Crystal & Space group & System & Theory & Remark & Result \\
\hline
triclinic NiCoV4O12 & P1 & - & r²SCAN+U & - & maximum longitudinal piezoelectric stress coefficient 0.05 C/m2; d_33,max 0.5 pC/N; maximum shear-mode piezoelectric charge coefficient 1.0 pC/N; hydrostatic piezoelectric strain constant 0.3 pC/N; largest transverse piezoelectric stress coefficient e31,f of a film clamped in plane 0.07 C/m2 \\
rhombohedral TlYTe2 & R-3m & - & r²SCAN+rVV10 & - & net spin moment 0.00 Bohr magnetons per atom \\
CsTl3Sn & Cmcm & - & r²SCAN+rVV10 & - & computed band gap 0.00 eV \\
Y4GaTe3 & P2/c & - & r²SCAN+rVV10 & - & volume 28.5 Å³/atom \\
SiSe & Cmcm & - & r²SCAN+D4 & - & volume 24.7 Å³/atom \\
tetragonal CuZnAuSiTe4(102) & I-4 & - & r²SCAN+rVV10 & - & specific surface energy 0.40 J m-2 \\
orthorhombic Cs3Au7 & Cmmm & - & the Boltzmann equation for a metal (on r²SCAN's electron-phonon coupling, with PBEsol's spin-orbit correction) & - & electron mean free path λ at 300 K (r2SCAN, with any SOC correction) 7.0 nm; phonon-limited electrical resistivity at 300 K (r2SCAN, including any spin-orbit correction) 78.07 μΩ·cm; ρ(300 K) for 8 nm × 8 nm wire (r2SCAN, SOC-corrected where applicable) 60.5 μΩ·cm; electron Drude lifetime τ_D at T = 300 K from r2SCAN, with spin–orbit correction if any 8.8 fs; resistivity anisotropy ρ_max/ρ_min 4.00; intrinsic (phonon-limited) resistivity along the easy transport direction at 300 K 41.03 μΩ·cm \\
monoclinic YScO2(O2) & P2_1/m & - & DFT-r2SCAN & - & largest eigenvalue of κ_lat (r2SCAN, phonon BTE, T = 300 K) 13.34 W/m·K \\
monoclinic Th2C2As & C2/m & - & DFT-r2SCAN & - & formation energy per atom -0.91 eV atom⁻¹ \\
monoclinic Cs2SiSe4 & C2/m & - & DFT-r2SCAN & - & density 3.96 g/cc; signed distance to the hull of all other phases (positive above) -24 meV per atom; cohesive energy (E_coh) 3.35 eV atom⁻¹ \\
monoclinic ordered YTe0.2Se0.8 & C2/m & wavelength: 633, thickness: 10 & r²SCAN+rVV10 & - & minimum plasma energy over polarizations 3.80 eV; second-highest principal plasma energy divided by the highest 0.99; R(633 nm) 66 %; −Re(ε)/Im(ε) at a wavelength of 633 nm 1.50; color coordinate L* 75; a* 4 \\
cubic NdPd3Se4(111) & Pm-3n & - & DFT-r2SCAN & - & specific surface energy 0.72 J m-2 \\
fresnoite (Ba2TiSi2O8) & - & - & DFT-PBEsol & - & largest transverse piezoelectric stress coefficient e31,f of a film clamped in plane 2.06 C/m2 \\
β-LaSc3(BO3)4 & R32 & - & G0W0 with spin-orbit coupling & - & computed band gap 7.80 eV \\
SrNb8O14 & Pbam & - & derived from AMSET without the carriers' screening of phonons (r²SCAN's bands fitted to HSE06's, with spin-orbit coupling), and from the phonons' Boltzmann equation (r²SCAN) & - & peak p-type ZT at 600 K with the lattice thermal conductivity scaled from 300 K 0.073 \\
TbCu2In & Fm-3m & - & r²SCAN+rVV10, for the best-conducting or the mean polarisation & above a zero of ε1 at 1.79 eV that is too damped to count & energy of the lowest-lying plasmon mode for the most conducting or the mean polarization 12.89 eV \\